Simulation summary

hydroxylated monoclinic HfO2(-111), with 2.3 terminal OH, 2.3 bridging OH and 2.3 H2O per nm², surface Hf atom (bonded to 6 O, and to O of the adsorbate; 1.9 Å below the adsorbate-free surface's top heavy atom) beside intact adsorbed RuO4, coverage 0.76 per nm² / PBEsol ΔSCF on r2SCAN+rVV10 geometries (remark: its lab check passed, but had no case like this; its calibration, in a metal, may not carry over; a bond of the surface opens; less sure for a transition metal in a compound) / binding energy Eb of the hafnium 4f7/2 level with respect to the vacuum level of the surface without adsorbates (calibrated to one measured line) 20.58 eV